Calculated properties

formula  symmetry  system  method  remark  result
pyrite-type platinum pernitride(001)  -  12.0 Å thin film  revTPSS  -  work function 4.85 eV
Sr₄Ni₂AgAuAl₈  No. 8  -  DFT (r2SCAN)  -  density 4.625 g/cm³; mean distance to the nearest neighbour 2.643 Å; lattice constant a 8.354 Å; lattice constant b 14.68 Å; lattice constant c 6.150 Å; β of the conventional cell 109.8 °
Sr₃BiO₆  No. 148  -  MACE-MPA-0 (machine-learned potential)  -  shear modulus (Hill average) 34.64 GPa; Young's modulus (Hill average) 88.92 GPa; elastic constant C11 135.9 GPa; elastic constant C12 55.91 GPa; elastic constant C13 36.57 GPa; elastic constant C33 99.17 GPa
PtNiCu₂  No. 119  -  DFT-LDA  doubtful: it includes the strain energy of another functional's geometry  formation energy -0.06 eV per atom
HfSnS₄  No. 156  neutral antisite Hf on the Sn sublattice (Hf_Sn) (site 1 of 2), supercell size: 48 atoms  r²SCAN+D3(BJ)  -  mean outward shift of the defect site's first shell of neighbours -0.005 Å; largest shift of a host atom 0.016 Å
CrMnAl  I4mm  (100) surface, 5.7 Å film  DFT (PBEsol)  doubtful: the cell's symmetry or starting geometry may have kept it from a lower structure  mean distance to the nearest neighbour 2.247 Å; distance between the film's outermost nuclei 4.963 Å; shortest distance between two atoms 2.115 Å
CrPO₅  No. 85  two-dimensional (2D) nanosheet, 2 ML  r²SCAN+rVV10  -  magnetic moment 0.14 μB per atom
Ba₈Rh₃Ag  No. 166  neutral Rh monovacancy (V_Rh), 24-atom supercell, elemental reference states  PET-OMat-S (machine-learned potential)  -  formation energy 0.12 eV
BaAu3Si  P21/m  -  MS-PBEl  -  density of states within about 0.4 eV of the Fermi level 0.367 states/eV per atom
Ti2WMn3  P4/mmm  neutral Mn-on-Ti antisite, 24-atom cell  DFT (r2SCAN)  doubtful  density of states within about 0.4 eV of the Fermi level 0.532 states/eV per atom; spin polarisation near the Fermi level -47.00 %; net spin moment of the cell 1.263 μB; largest spin moment on one atom 3.462 μB
Ca₂MgNi₄Sb₃  No. 115  neutral Mg self-interstitial (Mgᵢ), supercell size: 30 atoms  DFT (r2SCAN)  -  largest shift of a host atom 1.042 Å
hexagonal tungsten carbide  No. 187  -  hybrid DFT (HSE06)  -  density of states within about 0.4 eV of the Fermi level 0.097 states/eV per atom
Ti5Ru6As  Immm  -  MACE-MPA-0 (machine-learned potential)  -  bulk modulus 241 GPa
Mg₂HgS₃  No. 43  Ga-for-Hg substitution (Ga_Hg), 1-in-4 replacement  hybrid DFT (HSE06)  -  calculated widest gap near the Fermi level 2.457 eV; calculated gap between filled and empty levels 0.000 eV
YAgSi  No. 62  -  DFT (r2SCAN)  -  density of states within about 0.4 eV of the Fermi level 0.200 states/eV per atom
Fe₃CoNi(110)  No. 99  5.2 Å thin film  DFT (PBEsol)  -  mean distance to the nearest neighbour 2.405 Å; distance between the film's outermost nuclei 3.877 Å; shortest distance between two atoms 2.365 Å